Calculated properties

Compound; Case; Theory; Remark; QTAIM charge of the attacked P center [e]; Partial charge (Bader) on the leaving O [e]; q_Bader(N of the molecule) [e]; Partial charge (Bader) on the transferred H [e]
PSG with a cation fraction P/(P + Si) of 1/9 (model Si32P4O74); reaction P-O + NH3 → P-NH2 + H-O of one molecule with one P-O bond, at one 1.55 Å bond picked as typical, with the attacked P bonded to 4 O, and the leaving O to 1 P and 1 Si at an angle of 147° to the bond, in the product; r2SCAN+rVV10; the glass is a bond-switching model; 3.70; -1.46; -1.65; 0.66